Calculated properties

At the HSE06 level, a native zirconium interstitial (Zr_i) in monoclinic ZrO2 (charge -1, spin 1/2, about C1 symmetry, nucleus: Zr with 7 O at 2.14 to 2.31 Å and 1 Zr at 2.67 Å, with the most spin) (remark: not checked against measurements) shows a quadrupole interaction constant eQV_zz/h for zirconium-91 of 30.9 MHz and an EFG asymmetry parameter η of 0.78.